Calculated properties

We ran r²SCAN on SrRuTeO<sub>6</sub> (P-31m, no. 162) (remark: doubtful: the cells may be in different spin or electronic states, so their differences needn't come from the stated change) and found that its ΔE relative to the P312 configuration is 193.0 meV atom⁻¹. We ran rev-vdW-DF2 on PtZrSnSe<sub>6</sub> (P-31c, no. 163) and found that its ΔE relative to the P312 configuration is -8.757 meV atom⁻¹. We ran r²SCAN on KMoOsO<sub>6</sub> (P-31m, no. 162) (remark: doubtful) and found that its ΔE relative to the P312 configuration is 13.96 meV atom⁻¹.